Calculated properties

Calculations on LiV4O10 in P1 with r²SCAN+U yield a V 3d electron count per atom (filled states) of 2.9, a DOS-weighted average of E − E_VBM over occupied V 3d states of -4.55 eV, an O 2p electron count per atom (filled states) of 4.7 and a DOS-weighted average of E − E_VBM over occupied O 2p states of -3.87 eV.
With r2SCAN, we obtain for NaCl-type ErP a G of 69.3 GPa, a Young's modulus of 167 GPa, a negative ratio of transverse to axial strain of 0.21, a mass per unit volume of 7.48 g/cm^3, a modulus of hydrostatic compression of 94.9 GPa and a universal elastic anisotropy index of 0.40. When it is measured, the density is 7.472 g/cm³ (X-ray).
With r2SCAN, we obtain for CoNiPd4 in Cmmm, orthorhombic a Co 3d electron count per atom (filled states) of 7.6, a centre of gravity of the occupied Co 3d states with respect to the Fermi energy of -2.68 eV, a Ni 3d electron count per atom (filled states) of 8.7, a centre of gravity of the occupied Ni 3d states with respect to the Fermi energy of -2.09 eV, a Pd 4d electron count per atom (filled states) of 9.3 and a centre of gravity of the occupied Pd 4d states with respect to the Fermi energy of -2.87 eV.
Calculations on ordered Cs0.25Li0.75Cl in Cmcm, orthorhombic with r2SCAN yield a theoretical band gap Eg of 6.18 eV.